DFT results

Q: What does G0W0@r2SCAN (with r2SCAN's spin-orbit coupling added) give for CsRb2AuPb2Sn2 in Pmmn?
A: The theoretical smallest direct gap from G0W0 with spin-orbit coupling is 1.25 eV and the theoretical ΔE_g (direct minus fundamental, SOC-corrected G0W0) is 0.10 eV.